1. TaN in P-6m2, randomly placed Cl atoms on N sites, 5.9 per 100 lattice sites, or 12% of the N sites: r2SCAN on PBEsol geometries rough share of the projected density of states at the Fermi level (on Ta) 93 %, rough share of the projected density of states at the Fermi level (on N) 6 %, rough share of the projected density of states at the Fermi level (on Cl) 1 %
2. cubic rhodium aluminide (RhAl) in Pm3̄m, cubic, randomly distributed Rh_Al substitutional defects, concentration 12% on the aluminum sublattice, 6.1 per 100 sites overall: r2SCAN on PBEsol geometries rough share of the projected density of states at the Fermi level (on Rh) 100 %, rough share of the projected density of states at the Fermi level (on Al) 0.0 %
3. orthorhombic titanium disilicide (TiSi₂) in Cmcm, orthorhombic, randomly distributed Ti_Si substitutional defects, concentration 5% on the silicon sublattice, 3.0 per 100 sites overall: r2SCAN on PBEsol geometries rough share of the projected density of states at the Fermi level (on Ti) 88 %, rough share of the projected density of states at the Fermi level (on Si) 12 %